DFT results

According to harmonic transition-state theory on optB88-vdW//rev-vdW-DF2, cyclo[CH(SiH2)CHCHCHCH]* → Cp* + SiH2* (* = adsorbed) on Si-terminated tetragonal MoSi2(112) (remark: the same calculation in rev-vdW-DF2 missed its lab check on barriers; the surface itself rearranges; no saddle, as the path falls straight to the products) has a log10 of the forward rate constant in s⁻¹ (200 °C) of 4.8, a log10 of the forward rate constant in s⁻¹ (300 °C) of 6.7, a log10 of the forward rate constant in s⁻¹ (400 °C) of 8.0 and a log10 of the backward rate constant in s⁻¹ (300 °C, per site at unit coverages) of 7.8.
At the harmonic transition-state theory on RPBE//rev-vdW-DF2 level, the reaction chain-C6* → CCCCC* + C* on Al-terminated θ-CuAl2(001) (chain-C6: a chain of bare carbon atoms) (remark: the surface itself rearranges) shows a log10 of the forward rate constant in s⁻¹ (200 °C) of -2.8, a log10 of the forward rate constant in s⁻¹ (300 °C) of -0.1, a log10 of the forward rate constant in s⁻¹ (400 °C) of 1.8 and a log10 of the backward rate constant in s⁻¹ (300 °C, per site at unit coverages) of -0.8.